At the DFT (r2SCAN) level, Y3Cu2Ag (P4/mmm) shows a volume of 21.8 Å3/atom.
At the mBEEF level, YRuSn3 (I4mm) shows a volume of 23.9 Å3/atom.
At the hybrid DFT (HSE06) level, KTlCl2 (R3m) shows a volume of 33.2 Å3/atom.
At the DFT (r2SCAN) level, Sc3HfC2S2 (P3m1) shows a volume of 15.2 Å3/atom.